Simulation summary

potassium sodium tantalum oxide (K2NaTa3O9) in P-3m1, no. 164, V_O^0 defect (5-fold site), 45-atom cell by r²SCAN => average outward displacement of the defect's nearest neighbors 0.228 Å, maximum displacement of a host atom from its unrelaxed position 0.264 Å